Computed values

HSE06-D3//r²SCAN+rVV10 predicts that BCl3 on a-Al2O3 with 7.2 F per nm² (molecular adsorption, coverage 0.90 nm⁻²) (remark: not checked against measurements; partly dissociated, with a bond stretched by over 18%; one small patch, and a learned potential made the glass; the surface is metastable, as it has a lower form; at best metastable, as a reacted form is lower in r2SCAN+rVV10; a bond of the surface opens) has a binding energy to the surface (negative if bound) of -1.52 eV.
RPBE-D3//r²SCAN+rVV10 predicts that the HfF4/amorphous SiO2 adsorption system, dried surface with strained, exposed silicon and 1.4 free OH per nm² (molecular adsorption, coverage 0.69 nm⁻²) (remark: the same calculation in r2SCAN+rVV10 missed its lab check; partly dissociated, with a bond stretched by over 18%; one small patch, and a learned potential made the glass; the surface is metastable, as it has a lower form; at best metastable, as a reacted form is lower in r2SCAN+rVV10) has a binding energy to the surface (negative if bound) of -1.51 eV.
HSE06-D3//r²SCAN+rVV10 gives XeF2 on hydroxylated monoclinic HfO2(-111) with 2.3 terminal and 2.3 bridging OH per nm² (molecular adsorption, coverage 0.76 nm⁻²) (remark: not checked against measurements; at best metastable, as a reacted form is lower in r2SCAN+rVV10) a binding energy to the surface (negative if bound) of -1.00 eV.
rev-vdW-DF2//r²SCAN+rVV10 predicts that H2O2 on the 2×1 reconstructed Si(100) surface terminated by one F per dimer atom (molecular adsorption, coverage 0.85 nm⁻²) (remark: not checked against measurements; at best metastable, as a reacted form is lower in r2SCAN+rVV10) has a binding energy to the surface (negative if bound) of -0.39 eV.